Simulation summary

optB88-vdW//rev-vdW-DF2 gives a (011) slab of TiSi<sub>2</sub> (titanium silicide) (space group Fddd) (outer planes as cut: Si2/Si2/Ti2/Si2 at depths of 0.0/1.0/2.0/3.0 Å, axes: 4.8 × 8.3 × 8.5 Å) (remark: not checked against measurements) an electron work function of 5.00 eV. Measurements on TiSi2 (Fddd) find a work function of 4 eV.

r2SCAN+rVV10 gives Br<sub>2</sub> on the hydroxylated (0001) face of alpha-phase Al<sub>2</sub>O<sub>3</sub> bearing 15.3 bridging OH nm⁻² (not dissociated, surface concentration 0.73E14 cm-2) an E<sub>def</sub>(surface) of 0.10 eV, a ΔE<sub>def</sub> of the adsorbate of 0.06 eV, an adsorbate-slab interaction energy, excluding deformation energies of -0.94 eV, a non-local dispersion part of the adsorption energy of -0.18 eV, a ΔZPE of adsorption of 0.02 eV and a harmonic wavenumber of the highest-frequency adsorbate mode of 263 cm⁻¹.